Computed values

Calculations on B2CHoRh2 (space group I4/mmm) with r2SCAN yield a volume of 12 Å³ per atom. Calculations on GaLi2Ni3O8 (space group C2/m) with r2SCAN+U yield a volume of 9 Å³ per atom. Calculations on BaInMg (space group P4/nmm) with r2SCAN yield a volume of 34 Å³ per atom. Calculations on Br4K2NpO2 (space group C2/m) with r2SCAN+U yield a volume of 29 Å³ per atom. Calculations on CuMgRh2Sc4 (space group R-3m) with r2SCAN yield a volume of 18 Å³ per atom. Calculations on Cl2NaTl (space group R-3m) with r2SCAN+rVV10 yield a volume of 26 Å³ per atom. With r2SCAN+U, we obtain for Sc2Cr2O7 (space group C2/m) a volume of 13 Å³ per atom. With r2SCAN, we obtain for Fe4Ni15Pt (space group P4/mmm) a volume of 11 Å³ per atom. With r2SCAN, we obtain for GeNbRu (space group Ima2) a volume of 15 Å³ per atom. With r2SCAN+rVV10, we obtain for Cs3La3Se8Zr (space group R-3m) a volume of 36 Å³ per atom. Calculations on Zr2PSe2 (space group R-3m) with r2SCAN+rVV10 yield a volume of 22 Å³ per atom. Calculations on CoNpO8Pb2 (space group Cmmm) with r2SCAN+U yield a volume of 14 Å³ per atom.